Calculations on YMnB4 (Pbam) with r2SCAN yield a states at the Fermi level per eV per atom of its element (Y 4d) of 0.22, a states at the Fermi level per eV per atom of its element (Mn 3d) of 0.81 and a states at the Fermi level per eV per atom of its element (B 2p) of 0.11. With HSE06, we obtain for RbSn2MoF8 (P-1) a sizes of the largest moments within atomic spheres (Mo) of 1.72 μB. With r2SCAN, we obtain for VRh4Zn2Sn (P4/mmm) a states at the Fermi level of 0.27 per eV per atom. Calculations on La2ZnAl (Fm-3m) with r2SCAN yield a reflectance (450 nm) of 64 %, a reflectance (550 nm) of 60 %, a reflectance (633 nm) of 58 % and a reflectance (650 nm) of 58 %.